Computed values

Calculations on a Ga atom (with a share of the trapped electrons; neighbours O at 1.87, 1.88 and 1.93 Å; nearest metal In at 2.56 Å; 4.06 Å from the defect) at interstitial H (charge -1; as a hydroxyl; nearest metals Zn at 2.3 Å, Ga at 2.4 Å, Zn at 2.9 Å, In at 2.9 Å and Ga at 3.0 Å) in amorphous oxide with a metal composition of In:Ga:Zn = 1:2:1 with r2SCAN ΔSCF (remark: not checked against measurements; a learned potential made the glass; metals trap two of the electrons, and in HSE06 such forms are almost never as stable as charge +1; includes a lasting rearrangement of the glass; without the cell's charged background, about 0.2 eV higher per unit of positive charge) yield a XPS chemical shift ΔEb of the Ga 2p level relative to its mean in the defect-free film of -0.48 eV.
With HSE06 ΔSCF on r2SCAN geometries, we obtain for the metal atom (of those within 4 Å) whose 1s level changes most at an O vacancy (charge +2) in InGaZnO4 in a low-density amorphous state at 5.53 g/cm³ (remark: not checked against measurements; a learned potential made the glass; without the cell's charged background, about 0.2 eV higher per unit of positive charge; some sites include a lasting rearrangement of the glass) a mean shift in Ga 2p core-electron binding energy (ΔCEBE) across 10 sites where the atom is gallium, measured from that element's average in the defect-free film of 0.57 eV, a lowest Ga 2p chemical shift from the mean gallium binding energy in the defect-free film (10 sites where the atom is gallium) of 0.09 eV, a maximum ΔEB(Ga 2p) over 10 Ga-occupied sites, referenced to the mean for Ga in the defect-free film of 1.08 eV, a mean shift in In 3d core-electron binding energy (ΔCEBE) across 14 sites where the atom is indium, measured from that element's average in the defect-free film of 0.55 eV, a lowest In 3d chemical shift from the mean indium binding energy in the defect-free film (14 sites where the atom is indium) of 0.14 eV and a maximum ΔEB(In 3d) over 14 In-occupied sites, referenced to the mean for In in the defect-free film of 0.96 eV.
With LAK ΔSCF on r2SCAN geometries, we obtain for a Ga atom (with a share of the trapped electrons; neighbours O at 1.91, 1.94, 1.96 and 2.17 Å; nearest metal Ga at 2.96 Å; 1.65 Å from the defect) at an O vacancy (charge 0; the missing O was bonded to 3 Ga; nearest metals Ga at 1.5 Å, Ga at 1.7 Å, Ga at 2.3 Å, Ga at 3.1 Å and Zn at 3.1 Å) in amorphous oxide with a metal composition of In:Ga:Zn = 1:4:1 (remark: not checked against measurements; a learned potential made the glass) a XPS chemical shift ΔEb of the Ga 2p level relative to its mean in the defect-free film of -0.13 eV.
Calculations on a Ga atom (with a share of the trapped electrons; neighbours O at 1.87, 1.89 and 1.93 Å; nearest metal In at 2.69 Å; 4.56 Å from the defect) at interstitial H (charge -1; as a hydroxyl; nearest metals Ga at 2.5 Å, In at 2.6 Å, Ga at 2.6 Å, In at 2.8 Å and Ga at 2.9 Å) in amorphous indium gallium oxide with an atomic In:Ga ratio of 1:2 with r2SCAN ΔSCF (remark: not checked against measurements; a learned potential made the glass; metals trap two of the electrons, and in HSE06 such forms are almost never as stable as charge +1; includes a lasting rearrangement of the glass; without the cell's charged background, about 0.2 eV higher per unit of positive charge) yield a XPS chemical shift ΔEb of the Ga 2p level relative to its mean in the defect-free film of -0.27 eV.
With HSE06 ΔSCF on r2SCAN geometries, we obtain for a Ga atom (with a share of the trapped electrons; neighbours O at 1.88, 1.92 and 1.92 Å; nearest metal Ga at 2.56 Å; 1.55 Å from the defect) at an O vacancy (charge 0; the missing O was bonded to 1 In and 2 Ga; nearest metals Ga at 1.5 Å, Ga at 1.6 Å, In at 2.3 Å, Zn at 3.1 Å and Ga at 3.4 Å) in amorphous oxide with a metal composition of In:Ga:Zn = 1:1:2 (remark: not checked against measurements; a learned potential made the glass) a XPS chemical shift ΔEb of the Ga 2p level relative to its mean in the defect-free film of 0.00 eV.
With r2SCAN ΔSCF, we obtain for a Ga atom (neighbours O at 1.85, 1.89, 1.92, 2.06 and 2.30 Å; nearest metal Zn at 3.05 Å; 2.83 Å from the defect) at interstitial H (charge +1; as a hydroxyl; nearest metals Zn at 2.5 Å, In at 2.7 Å, Ga at 2.8 Å, Ga at 3.0 Å and In at 3.1 Å) in amorphous oxide with a metal composition of In:Ga:Zn = 3:1:2 (remark: not checked against measurements; a learned potential made the glass; the structure isn't a minimum in HSE06; without the cell's charged background, about 0.2 eV higher per unit of positive charge) a XPS chemical shift ΔEb of the Ga 2p level relative to its mean in the defect-free film of 0.56 eV.
Calculations on Pb on the Ga site (PbGa) in β-Ga2O3 (charge +1, on the Ga site with 6 O at 1.94 to 2.07 Å, atom: Ga with 4 O at 1.82 to 1.86 Å, 3.4 Å from the defect) with PBEsol ΔSCF on r2SCAN geometries (remark: such values missed their lab check, which had only other elements) yield a Ga 2p core-level shift relative to the same site in the perfect crystal of 0.42 eV and a Ga 2p core-level binding energy shift relative to the average over Ga sites in the perfect crystal of 0.49 eV.
Calculations on O on the As site complexed with an As-on-Ga antisite defect (OAs–AsGa) in zinc-blende GaAs (charge +1, atom: Ga with 1 O at 2.00 Å and 3 As at 2.44 to 2.51 Å, 2.0 Å from the defect) with r2SCAN ΔSCF (remark: such values missed their lab check, which had only other elements; one k-point can split like atoms by about 0.3 eV) yield a Ga 2p XPS chemical shift relative to the defect-free host of 0.57 eV, an initial-state contribution to the Ga 2p core-level shift relative to the perfect crystal of 0.38 eV and a final-state relaxation contribution to the Ga 2p BE shift from the perfect-lattice value of 0.19 eV.
Calculations on the nearest metal to an H on metal at an O vacancy holding one H (charge +1) in amorphous oxide with a metal composition of In:Ga:Zn = 1:3:2 with LAK ΔSCF on r2SCAN geometries (remark: not checked against measurements; a learned potential made the glass; without the cell's charged background, about 0.2 eV higher per unit of positive charge) yield a mean shift in Ga 2p core-electron binding energy (ΔCEBE) across 14 sites where the atom is gallium, measured from that element's average in the defect-free film of 0.32 eV, a lowest Ga 2p chemical shift from the mean gallium binding energy in the defect-free film (14 sites where the atom is gallium) of -0.04 eV, a maximum ΔEB(Ga 2p) over 14 Ga-occupied sites, referenced to the mean for Ga in the defect-free film of 0.80 eV, a Ga 2p core-level binding energy shift relative to the Ga average in the defect-free film, averaged over the 10 sites bonded to 3 O and 1 H of 0.31 eV and a Ga 2p core-level binding energy shift relative to the Ga average in the defect-free film, averaged over the 4 sites bonded to 4 O and 1 H of 0.36 eV.
With HSE06 ΔSCF, we obtain for a Ga atom (bonded to 4 N at 1.93 to 2.02 Å; 1.6 Å into the GaN from the interface at the N face (000-1) of GaN) in a stack of HfO2 on (0001) GaN (remark: atoms' shifts narrowly missed their lab check; one small model of the interface) a ΔEB(Ga 2p) referenced to the average line position inside the GaN of -0.03 eV.
Calculations on a N vacancy defect complexed with P on the N site (VN–PN) in alpha-GaN (charge +1, atom: Ga with 2 N at 1.95 to 1.96 Å and 1 P at 2.22 Å, 1.7 Å from the defect) with HSE06 ΔSCF on r2SCAN geometries (remark: such values missed their lab check, which had only other elements) yield a Ga 2p XPS chemical shift relative to the defect-free host of 0.39 eV.
Calculations on a Ga atom (neighbours O at 1.85, 1.85 and 1.89 Å; H at 1.65 Å; nearest metal In at 3.33 Å; 1.65 Å from the defect) at an O vacancy holding one H (charge -1; as H on metal; the missing O was bonded to 2 In and 1 Ga; nearest metals In at 2.0 Å, In at 2.0 Å, In at 3.4 Å, In at 3.4 Å and In at 3.5 Å) in amorphous indium gallium oxide with an atomic In:Ga ratio of 3:1 with LAK ΔSCF on r2SCAN geometries (remark: not checked against measurements; a learned potential made the glass; metals trap two of the electrons, and in HSE06 such forms are almost never as stable as charge +1; without the cell's charged background, about 0.2 eV higher per unit of positive charge) yield a XPS chemical shift ΔEb of the Ga 2p level relative to its mean in the defect-free film of -0.01 eV.
Calculations on a Ga atom (neighbours O at 1.86, 1.86, 1.90, 1.91 and 2.13 Å; nearest metal In at 2.99 Å; 3.01 Å from the defect) at an O vacancy (charge +2; the missing O was bonded to 1 In and 2 Ga; nearest metals Ga at 1.7 Å, Ga at 1.8 Å, In at 2.1 Å, Ga at 3.0 Å and Ga at 3.2 Å) in amorphous indium gallium oxide with an atomic In:Ga ratio of 1:1 with LAK ΔSCF on r2SCAN geometries (remark: not checked against measurements; a learned potential made the glass; without the cell's charged background, about 0.2 eV higher per unit of positive charge) yield a XPS chemical shift ΔEb of the Ga 2p level relative to its mean in the defect-free film of -0.70 eV.
With r2SCAN ΔSCF, we obtain for a metal with a share of the trapped electrons at an O vacancy (charge 0) in amorphous Ga-Zn oxide (Ga:Zn = 5:1) (remark: not checked against measurements; a learned potential made the glass) a mean shift in Ga 2p core-electron binding energy (ΔCEBE) across 14 sites where the atom is gallium, measured from that element's average in the defect-free film of -0.28 eV, a lowest Ga 2p chemical shift from the mean gallium binding energy in the defect-free film (14 sites where the atom is gallium) of -0.66 eV, a maximum ΔEB(Ga 2p) over 14 Ga-occupied sites, referenced to the mean for Ga in the defect-free film of 0.30 eV, an intersite spread in the chemical shift of the Ga 2p photoelectron binding energy (1σ, restricted to the 14 sites where that atom is Ga) of 0.28 eV, a Ga 2p XPS binding-energy shift from the element's average in the defect-free film (mean over the 11 sites 3-fold coordinated by O) of -0.35 eV and a Ga 2p XPS binding-energy shift from the element's average in the defect-free film (mean over the 3 sites 4-fold coordinated by O) of -0.03 eV.
With r2SCAN ΔSCF, we obtain for a Ga atom (with a share of the trapped electrons; neighbours O at 1.87, 1.94, 1.97 and 2.32 Å; nearest metal In at 2.78 Å; 1.45 Å from the defect) at an O vacancy (charge 0; the missing O was bonded to 2 In and 1 Ga; nearest metals Ga at 1.4 Å, In at 1.8 Å, In at 2.3 Å, Zn at 2.7 Å and Zn at 3.4 Å) in amorphous In-Ga-Zn oxide (In:Ga:Zn = 4:2:3) (remark: not checked against measurements; a learned potential made the glass) a XPS chemical shift ΔEb of the Ga 2p level relative to its mean in the defect-free film of -0.41 eV.
Calculations on a Ga atom (neighbours O at 1.83, 1.87 and 1.92 Å; H at 1.60 Å; nearest metal In at 2.97 Å; 1.6 Å from the defect) at an O vacancy holding one H (charge +1; as H on metal; the missing O was bonded to 1 In, 1 Ga and 1 Zn; nearest metals Ga at 1.8 Å, In at 2.3 Å, Zn at 2.6 Å, Ga at 3.3 Å and Zn at 3.5 Å) in amorphous oxide with a metal composition of In:Ga:Zn = 2:1:1 with r2SCAN ΔSCF (remark: not checked against measurements; a learned potential made the glass; without the cell's charged background, about 0.2 eV higher per unit of positive charge) yield a XPS chemical shift ΔEb of the Ga 2p level relative to its mean in the defect-free film of 0.36 eV.